Computed values

According to TASK on r2SCAN+rVV10 geometries, a tetragonal P4mm PbTiO$_3$(001) ferroelectric capacitor with Al(001) electrodes under short-circuit boundary conditions (17 cation planes thick, ending in PbO, fcc Al strained to fit the film, abrupt single-domain model) (remark: the same calculation in HSE06 missed its lab check; sensitive to the k-mesh; a band edge is near the Fermi level in r2SCAN+rVV10, so carriers may spill into the film) has an electron barrier (interface that the polarization points away from) of 0.70 eV, an electron barrier (interface that the polarization points toward) of 0.21 eV, a hole barrier (interface that the polarization points away from) of 1.85 eV and a hole barrier (interface that the polarization points toward) of 2.33 eV.
At the TASK on r2SCAN+rVV10 geometries level, the Au(111)/wz-Al$_{0.67}$Sc$_{0.33}$N(0001)/Au(111) heterostructure under short-circuit conditions (8 cation planes thick, ordered alloy with zigzag chains of the rarer cation, fcc Au strained to fit the film, abrupt single-domain model) (remark: the same calculation in HSE06 missed its lab check; an electrode reconstructed) shows an electron barrier (interface that the polarization points away from) of 2.68 eV, an electron barrier (interface that the polarization points toward) of 1.83 eV, a hole barrier (interface that the polarization points away from) of 1.03 eV and a hole barrier (interface that the polarization points toward) of 1.89 eV.
According to r2SCAN+rVV10, (0001)-oriented wurtzite Al$_{0.75}$Sc$_{0.25}$N between short-circuited carbon-terminated TaC(111) electrodes (8 cation planes thick, ordered alloy with zigzag chains of the rarer cation, rock-salt TaC strained to fit the film, abrupt single-domain model) (remark: the same calculation in HSE06 missed its lab check) has an electron barrier (interface that the polarization points away from) of 2.12 eV, an electron barrier (interface that the polarization points toward) of 2.87 eV, a hole barrier (interface that the polarization points away from) of 2.11 eV and a hole barrier (interface that the polarization points toward) of 1.35 eV.
According to RPBE on r2SCAN+rVV10 geometries, the Pt(111)/wz-Al$_{0.67}$Sc$_{0.33}$N(0001)/Pt(111) heterostructure under short-circuit conditions (8 cation planes thick, ordered alloy with zigzag chains of the rarer cation, fcc Pt strained to fit the film, abrupt single-domain model, with Al in place of all the outermost cations at its top interface, polarized toward the top interface) (remark: the same calculation in HSE06 missed its lab check) has an electron barrier (interface that the polarization points away from) of 1.53 eV, an electron barrier (interface that the polarization points toward) of 1.69 eV, a hole barrier (interface that the polarization points away from) of 1.36 eV and a hole barrier (interface that the polarization points toward) of 1.21 eV.